First-principles data

Task: estimate the rev-vdW-DF2 result for v<sub>Si</sub> (q = 0) (site 4 of 6) in orthorhombic GeSi<sub>6</sub>C (space group Pmm2, No. 25) (32-atom simulation cell, with respect to the elemental phases) (remark: doubtful: it includes the strain energy of another functional's geometry).
Answer: defect formation energy 2.18 eV